Computed values

amorphous SiO₂ with 4.1 OH/nm², reaction O-H* + Ru(EtCp)2 → O-Ru(EtCp)* + EtCpH (Ru(EtCp)2 = bis(ethylcyclopentadienyl)ruthenium) at a full inhibitor layer of (dimethylamino)trimethylsilane (bound by SiMe3(NMe2) + H* → SiC3H9* + C2H7N; 2.8 per nm²), less one molecule per cell,, surface cell area 1.45 nm², p = 10 Pa by transition-state theory on ωB97M-V//r²SCAN+rVV10 (remark: not checked against measurements; one patch of a glass that a learned potential made; the slab has a lower form; with estimated vibrations) -> log10[k_des(product) (s⁻¹)] at 250 °C 9.0